Simulation summary

* IrCuCoTi (F-43m, no. 216): r2SCAN+SOC (remark: doubtful) density of states within about 0.2 eV of the Fermi level 1.096 states/eV per atom, largest spin moment on one atom 1.871 μB, largest orbital moment on one atom, in size 0.085 μB
* In4Ir (Im-3m, no. 229), in the unit cell of FeIn4: HSE06 hybrid DFT density of states within about 0.2 eV of the Fermi level 0.599 states/eV per atom
* Y4PdAu2Zn (R-3m), on the lattice of Y4PdCu2Zn: r2SCAN+rVV10 density of states within about 0.2 eV of the Fermi level 0.509 states/eV per atom
* AlRuSr2O6 (Fm-3m, no. 225), biaxial ε_∥ = +2%, (001) plane: DFT-LDA (remark: not the ground state) density of states within about 0.2 eV of the Fermi level 0.521 states/eV per atom, spin polarisation near the Fermi level -3.20 %, largest spin moment on one atom 0.989 μB